We ran r2SCAN on r2SCAN+rVV10 geometries on a surface Ti atom (bonded to 3 O, and to 2 O of the adsorbate; 0.9 Å above the adsorbate-free surface's top heavy atom) beside reacted H2O2 (split into 2 × OH (on Ti)) on (111) face of TiN with a full O adlayer, one-third H-capped, occupying the positions of the missing next N layer (coverage 1.08 per nm²) (remark: an idealized termination; other products may be lower) and found that its ground-state partial charge on Ti from Bader analysis is 2.27 e and its Bader charge on Ti in the core-hole state, including the charge of the hole is 1.91 e.